When tetragonal SrPtSi₃ in I4mm is calculated with PBE, the total magnetic moment per atom is 0.00 μB/atom.